According to r2SCAN, TaPd2Pt5 [No. 139] has a states at the Fermi level of 0.91 per eV per atom.
At the r2SCAN+U+rVV10 level, Ag2CrCl6 [No. 2] shows a field gradient Vzz (Ag) of -4.11 ×10²¹ V/m², a field gradient's asymmetry (Ag) of 0.47, a field gradient Vzz (Cr) of 1.79 ×10²¹ V/m², a field gradient's asymmetry (Cr) of 0.06, a quadrupole coupling size (Cr) of 6.50 MHz and a highest NQR line (Cr) of 3.25 MHz.